Calculated properties

| Crystal | Symmetry | Theory | Incompressibility [GPa] | measured |
|---|---|---|---|---|
| GaAlSi2Se2 | P-3m1 | r²SCAN+D4 | 37 | - |
| LiCu3Bi8Te2 | R3m | r²SCAN+rVV10 | 37 | - |
| W2ReC3 | R32 | DFT-r2SCAN | 416 | - |
| YAc3Be4O10 | P1 | DFT-r2SCAN | 144 | - |
| SrCaAlGeO6 | F-43m | r²SCAN+rVV10 | 191 | - |
| Ti2TaWC4 | I-4m2 | DFT-r2SCAN | 317 | - |
| La3Cu3BiSb3 | C2 | DFT-r2SCAN | 72 | - |
| HfTe4 | P4/mcc | r²SCAN+rVV10 | 33 | - |
| Al2Ti5N3 | R-3m | DFT-r2SCAN | 182 | - |
| AgBi3O6 | P2_1/c | DFT-r2SCAN | 93 | - |
| Zn4MnO5 | I-4m2 | r²SCAN+U | 143 | - |
| Ag2ZnGeS4 | P-42m | DFT-r2SCAN | 66 | - |
| ZnPt2Te2 | R-3m | r²SCAN+D4 | 71 | - |
| Nb2Ge | Pmmn | DFT-r2SCAN | 182 | - |
| HfTe | P-3m1 | r²SCAN+D4 | 105 | - |
| Y4BiMgSe4 | I4/m | r²SCAN+rVV10 | 72 | - |
| RuIr2ZnGa2Ge2 | Pnn2 | DFT-PBEsol | 182 | - |
| MgHgSe2 | I-42d | DFT-r2SCAN | 49 | - |
| NiPd3O8 | P4_332 | DFT-r2SCAN | 98 | - |
| MoRe4Si3 | I4/mcm | DFT-PBEsol | 303 | - |
| Ba3LaZr2Ti2N8 | Cm | DFT-r2SCAN | 112 | - |
| HfBeSi | P-6m2 | r²SCAN+rVV10 | 154 | - |
| Be2B2O5 | Cmc21 | DFT-r2SCAN | 176 | - |
| ScInTe3 | Cmc2_1 | r²SCAN+rVV10 | 27 | - |
| Zn4Sn3O10 | P-42_1m | DFT-r2SCAN | 162 | - |
| Ti3N | R-3c | DFT-r2SCAN | 167 | - |
| Ge4Te5 | P-3m1 | DFT-r2SCAN | 24 | - |
| ordered PdSe0.5S1.5 | P2_1 | DFT-r2SCAN | 38 | - |
| theta-Ni2Si | - | DFT-r2SCAN | 228 | Ni2Si (Pbnm, Pnma): bulk modulus 147 GPa (third-order Birch-Murnaghan fit to 75 GPa, X-ray diffraction) |
| Tl2TeCl6 | Fm-3m | r²SCAN+rVV10 | 23 | - |
| TiCoBi | F-43m | DFT-r2SCAN | 136 | - |
| TiB12 | Fm-3m | DFT-r2SCAN | 230 | - |